DFT results

When CuMgGe₂O₆ [C2/c] is calculated with r2SCAN meta-GGA, the gap slope with pressure is -14.0 meV/GPa, the calculated gap slope with log volume is 1.57 eV, the calculated least direct gap slope with log volume is 1.57 eV, the log moment slope with log volume is 0.02 and the hydrostatic bulk modulus is 113 GPa.

We ran r²SCAN+rVV10 on La8SiBi5 [I-4] and found that its mean Bader basin volume (La) is 26.3 Å³, its mean Bader basin volume (Si) is 36.6 Å³ and its mean Bader basin volume (Bi) is 43.7 Å³.

When elpasolite Rb₂NaGdF₆ is calculated with r2SCAN meta-GGA, the formation energy is -3.53 eV/atom.

We ran r2SCAN meta-GGA on Ti₂TaSn [Cmcm] and found that its magnetic moment is 0.00 μB/atom.

When Sr5P4 [Cmce] is calculated with r²SCAN+rVV10, the bulk modulus is 47 GPa.

We ran r²SCAN with spin–orbit coupling on C₁₈H₈N₂ [P2₁/c] and found that its valence spin splitting is 0.00 meV, its valence spin splitting coefficient α is 0.00 eV Å, its conduction spin splitting is 0.00 meV and its conduction spin splitting coefficient α is 0.00 eV Å.

We ran r²SCAN+rVV10 on C₁₃H₁₂N₄O₉S [P1̄] and found that its electrons per atom (filled shells, C 2p) is 2.7, its band centre from the valence band top (filled shells, C 2p) is -4.89 eV, its electrons per atom (filled shells, H 1s) is 0.6, its band centre from the valence band top (filled shells, H 1s) is -6.57 eV, its electrons per atom (filled shells, O 2p) is 4.6 and its band centre from the valence band top (filled shells, O 2p) is -3.44 eV.

We ran r²SCAN shifted to the HSE06 gap on BaErReN₄ [P2₁/m] (remark: 4f levels left out) and found that its onset of direct absorption at 1 per μm is 3.58 eV, its calculated onset above band gap is 0.42 eV, its onset of direct absorption at 10 per μm is 3.92 eV, its direct absorption at 589 nm is 0.00 per μm and its efficiency of an ideal solar cell 0.5 μm thick by direct absorption is 1.1 %.

We ran r2SCAN meta-GGA on La₂GeMoO₈ [I4̄] and found that its distance to the next valence band is 0.00 eV.

We ran r2SCAN meta-GGA on Al₈BC₅ [R3̄m] and found that its mean Bader charge (Al) is 2.33 e, its mean Bader charge (B) is -3.07 e and its mean Bader charge (C) is -3.12 e.

When BaSb₂O₆ [Fddd] is calculated with r2SCAN meta-GGA, the calculated band gap is 3.17 eV.

When Y₂Zn₃Ge₄ [Cmce] is calculated with r2SCAN meta-GGA, the plasma frequency is 4.39 eV, the rms Fermi velocity is 6.67 ×10⁵ m/s, the resistivity times mean free path is 18.5 ×10⁻¹⁶ Ω m², the lowest plasma frequency is 2.74 eV, the highest plasma frequency is 5.87 eV and the resistivity times mean free path along best axis is 11.1 ×10⁻¹⁶ Ω m².